crystal  space group  case  theory  remark  result
HfZrO4  Pc  F substituting for O, ordered alloy, lowest-energy configuration for each charge state  r2SCAN  not checked against measurements  minimum eigenvalue of the elastic dipole tensor P(q = +1), electron chemical potential at the VBM (positive for a defect that expands the host) -2.9 eV; middle eigenvalue of the elastic dipole tensor, charge state +1, EF at the valence band maximum (positive for lattice expansion) 1.4 eV; largest principal elastic dipole component, q = +1, Fermi level referenced to and set at the VBM (positive sign for lattice dilation) 3.3 eV
P2O5-SiO2 glass with an atomic ratio Si:P of 8:1 (model composition Si32P4O74)  -  one CO molecule, diffusion bottleneck in a single cell, its center 2.21 Å from the closest atom of the guest-free glass, closest contact d(O···O) = 2.53 Å  r²SCAN on r²SCAN+rVV10 geometries  not checked against measurements; the glass is a bond-switching model  percolation barrier for permeation through the glass, measured from the free gas 0.97 eV; percolation barrier for diffusion through the glass, measured from the deepest site 1.09 eV